Q: What does r2SCAN + Landauer transport give for the C atom occupying a grain-boundary interstice in hcp Ru, asymmetric 22° boundary, (10 $\bar{9}$ $\bar{1}$ 7)/(5 $\bar{1}$1 6 7) (site no. 2 of 101 in order of increasing energy from a machine-learning potential, 0.84 solutes per nm²) (remark: this method missed its lab check on pure metals' clean boundaries; the solute changed the boundary's structure; may not be converged)?
A: The solute-induced increase in specific grain boundary resistance is -0.020 fΩ m², the area-specific resistance is 0.643 fΩ m², the R̄ (incident from (10 $\bar{9}$ $\bar{1}$ 7) grain) is 49.9 %, the R̄ (incident from (5 $\bar{1}$1 6 7) grain) is 51.1 % and the area-normalized Landauer conductance is 0.7863 ×10¹⁵ S/m².

Task: estimate the HSE06 result for interstitial hydrogen close to the interface between pseudomorphic Al$_{0.25}$Ga$_{0.75}$N and GaN(0001) (2.5 Å into GaN from interface 2, N face (000$\bar{1}$) of GaN against Al$_{0.25}$Ga$_{0.75}$N, bonded to 1 N at charge +1 and to 3 Ga at charge -1) (remark: one site in one model; one charge is only metastable; this method missed its lab check; includes rebonding).
Answer: vertical CTL from q = 0 to q = +1 with respect to the GaN VBM 0.02 eV, reorganization energy in the final charge state, q = 0 → +1 3.70 eV and ΔQ (+1/0) 7.0 amu^½ Å